Calculated properties

Calculations on GeBi₂Te₄ (#166) ([1-100] axis strained uniaxially by -1.2%) with r2SCAN+rVV10 yield a softest optical mode frequency at q = 0 (negative if unstable) of 28.95 cm-1.

With SevenNet-0+D3(BJ) (machine-learned potential), we obtain for In₂Bi₂Se₅ (#164) (ε_biax = -4.5% in the (0001) plane, all other strains zero) a softest optical mode frequency at q = 0 (negative if unstable) of 30.93 cm-1.

Calculations on aluminium nitride (AlN) (#136) (at 3 gigapascals) with r2SCAN meta-GGA yield a softest optical mode frequency at q = 0 (negative if unstable) of 123.3 cm-1, an orientation-averaged phonon thermal conductivity at 300 K of 260.5 W/mK, a basal-plane (⊥ c) lattice thermal conductivity at T = 300 K of 224.1 W/mK, a lattice thermal conductivity parallel to c (300 K) of 333.4 W/mK and an isotopically pure lattice thermal conductivity κ_pure at 300 K, averaged over x, y and z of 260.8 W/mK. Experiment gives AlN (P63mc) at ambient pressure a thermal conductivity of 170 W/(m K) (packaging ceramic). Experiment gives AlN (phase not stated) at ambient pressure a thermal conductivity of 254 W/(m K) (ceramic, 293 K, sintered 24 h at 1900 C with Y2O3, grain boundary phase eliminated, 0.04 wt% O, laser flash) and a thermal conductivity of 180 W/(m K) (ceramic, sintered with 8% Y2O3, yttrium aluminate second phase).

With HSE06 hybrid DFT, we obtain for C54 TiGe2 (Fddd) (-2% biaxial strain in the (100) plane) a softest optical mode frequency at q = 0 (negative if unstable) of 93.95 cm-1.